Cu2Al2SeS3 (space group C2) by PBEsol → B0 86 GPa
NiPt2Mo (space group No. 123) by PBEsol → B0 268 GPa
AlTi4GeN2 (space group No. 187) by PBEsol → B0 174 GPa
GaPt2TiCa (space group No. 119) by HISS → B0 120 GPa
Bi2O2BrI (space group No. 99) by PBEsol+D3(BJ) (remark: doubtful: it relaxed to a cell whose proportions differ from the given one's by over 8%) → B0 56 GPa
ordered Sr0.8Ba0.2S (space group No. 139) by SevenNet-l3i5+D3(BJ) (machine-learned potential) → B0 49 GPa
SnHf2SiO8 (space group Immm) by r2SCAN → B0 236 GPa
Y2Al2Se (space group R-3m) by PET-OMat-S (machine-learned potential) → B0 64 GPa
Y2SrO4 (space group No. 63) by PET-OMAD-S+D3(BJ) (machine-learned potential) → B0 129 GPa
Al2PtNi (space group No. 119) by HSE06 → B0 185 GPa
VLiNa2S2Se2 (space group No. 3) by PBEsol → B0 9 GPa
NbWPd2 (space group Pmmm) by PBEsol → B0 246 GPa
YScSb2 (space group R-3m) by PBEsol → B0 69 GPa
InPd4Au (space group No. 156) by PET-OMAD-S (machine-learned potential) → B0 165 GPa
NbScB2 (space group No. 38) by SevenNet-l3i5 (machine-learned potential) → B0 174 GPa
CsAsS2 (space group No. 166) by MACE-MPA-0 (machine-learned potential) → B0 42 GPa